When gaseous TiF(NH2) (name: amidofluorotitanium) is calculated with ωB97M-V//ωB97X-D3(BJ), the Ti 4s character of the orbital vacated on vertical ionization is 48 %, the Ti 3d character of the orbital vacated on vertical ionization is 44 %, the proportion of the orbital vacated on vertical ionisation lying outside the occupied shells of the free atoms is 5 % and the RMS radius of the vertically ionized orbital is 1.6 Å.